Mg substituting for Mo at the (112)[1-10] symmetric tilt grain boundary in C11b MoSi2, 1.22 solute atoms per nm² by RPBE (remark: not checked against measurements) => segregation energy relative to the equivalent site in bulk MoSi$_2$ (negative if bound), most stable site -1.13 eV
In-doped Si$_3$Ge (P-4m2, 3.12% of Ge sites substituted, 3.8×10²⁰ cm⁻³), chemically ordered alloy, periodic neutral impurities, r2SCAN lattice of the undoped host, spin-orbit coupling neglected by LAK on r2SCAN geometries (remark: not checked against measurements) => number of free holes per dopant atom 1